formula, system, functional, remark, Bader charge of the reacting Ru atom at the transition state [e], Bader charge of the reacting C atom at the transition state [e], Bader charge of the reacting H atom at the transition state [e]
bare Ru(0001) surface, "reaction HfCp(NMe2)3 → C11H22HfN3* + H* (by C-H scission; HfCp(NMe2)3 = (cyclopentadienyl)tris(dimethylamido)hafnium) at a full inhibitor layer of C6H6 (bound by C6H6 → C6H6*; 2.5 per nm²), less one molecule per cell,, A = 1.57 nm² per cell", r²SCAN+rVV10, "an unconfirmed saddle; the inhibitors move aside, over an unknown barrier", 0.07, -0.31, -0.06